beta-Ga$_2$O$_3$, Cr substituting for Ga (Cr$_{Ga}$), Ga_oct site, q = 0, total spin moment 3 μ$_B$ per defect, 1×10²⁰ defects cm⁻³ | r2SCAN + T-matrix and Boltzmann transport (remark: this method missed its lab check; leaves out scattering by the defect's spin or reorientation) | average rate of phonon scattering by defects at 1.5 THz: 0.16 ns⁻¹ | average rate of phonon scattering by defects at 2 THz: 0.61 ns⁻¹ | average rate of phonon scattering by defects at 3 THz: 2.6 ns⁻¹ | average rate of phonon scattering by defects at 4 THz: 15 ns⁻¹ | average rate of phonon scattering by defects at 6 THz: 33 ns⁻¹
4H-SiC, Y substituting for Si (Y$_{Si}$), polytype 4H, cubic (k) Si site, charge state -1, N$_{def}$ = 1E20 cm^-3, carrier scattering of phonons omitted | r2SCAN + T-matrix and Boltzmann transport (remark: this method missed its lab check on dopants that give free carriers; the defect's scattering is probably a little low) | average rate of phonon scattering by defects at 2 THz: 1.4 ns⁻¹ | average rate of phonon scattering by defects at 3 THz: 25 ns⁻¹ | average rate of phonon scattering by defects at 4 THz: 770 ns⁻¹ | average rate of phonon scattering by defects at 6 THz: 90 ns⁻¹ | average rate of phonon scattering by defects at 8 THz: 89 ns⁻¹ | average rate of phonon scattering by defects at 12 THz: 81 ns⁻¹